Computed values

Within HISS+SOC, Ca₂Hf₂O₇Sr (space group I4/mmm, #139) is found to have a volume of 14.0 Å³ per atom.

Within DFT-r2SCAN, ordered In₀.₆₂₅Al₀.₃₇₅N (space group Cm, #8) is found to have a lattice constant a of 22.06 Å, a lattice constant b of 3.347 Å, a lattice constant c of 5.852 Å, a density of 5.919 g/cm³, a mean distance to the nearest neighbour of 1.987 Å and a β of the conventional cell of 95.11 °.